Calculated properties

trigonal Cu2PtSc3 in P-3m1, no. 164 | r2SCAN (remark: metallic, and in good metals electrons carry most of the heat) | K/G: 2.56 | longitudinal speed of sound: 4.83 km s⁻¹ | transverse sound velocity: 2.45 km s⁻¹ | mean acoustic wave velocity: 2.74 km s⁻¹ | Debye temperature: 317 K | κ_L,min: 0.81 W/mK
ScTiS in P4/nmm | r2SCAN | C_abs/V of a small sphere in water (400–700 nm): 15 μm²/μm³ | C_abs/V of a small sphere in water (700–1350 nm): 6.7 μm²/μm³
tetragonal Co2Sb2Y in I4/mmm, no. 139 | r2SCAN | local magnetic moment on Co: 0.97 Bohr magnetons
Eu4Sb2O in I4/mmm | r2SCAN+rVV10 | principal EFG component V_zz at the Sb site: -4.58 ×10²¹ V/m² | η_Q(Sb): 0.00 | absolute value of eQV_zz/h at the antimony nucleus: 60.1 MHz | Sb NQR frequency ν_NQR (highest line): 18.0 MHz | principal EFG component V_zz at the O site: 3.93 ×10²¹ V/m² | η_Q(O): 0.00
YIrB4 in I4/mmm, 193Ir Mössbauer spectrum | r2SCAN | isomer shift (IS) at the Ir site relative to Ir metal: 0.71 mm/s
cubic PaRb2Se6U in Fm-3m, no. 225 | r2SCAN+rVV10 | largest sphere-integrated spin magnetic moment: 1.28 Bohr magnetons
monoclinic F6GdK3 in P2_1/c, no. 14 | r2SCAN | DOS effective mass m_d* of the conduction band: 31 m_e | effective conduction band density of states (300 K): 4.3e+21 cm⁻³ | energy separation to the next conduction band of the same spin: 0.00 eV | exchange splitting between the conduction band minima of the two spin channels: 0.13 eV | m*_DOS,h: 21 m_e | valence band effective density of states N_v at 300 K: 2.4e+21 cm⁻³
orthorhombic PdRb2Se2 in Immm, no. 71 | r2SCAN+rVV10 | bulk modulus B: 33 GPa
orthorhombic Br6Cs2FePb in Immm, no. 71 | r2SCAN+U+rVV10 | E above hull: 30 meV/atom | crystal density: 4.83 g/cc | E_form (SOC): -1.380 eV per atom
rhombohedral F6FrPa in R-3, no. 148 | r2SCAN shifted to the HSE06 gap | ordinary index n_o at 589 nm (E ⊥ c): 1.52 | refractive index n_c at 589 nm: 1.54
LaAgAl2Si in Imm2 | r2SCAN | principal EFG component V_zz at the La site: 3.99 ×10²¹ V/m² | η_Q(La): 0.10 | absolute value of eQV_zz/h at the lanthanum nucleus: 19.9 MHz | La NQR frequency ν_NQR (highest line): 4.26 MHz | principal EFG component V_zz at the Ag site: -4.68 ×10²¹ V/m² | η_Q(Ag): 0.20
rhombohedral As2Co2O8Sr in R-3, no. 148 | r2SCAN+U | mean local plus induced spin moment per Co atom: 3 Bohr magnetons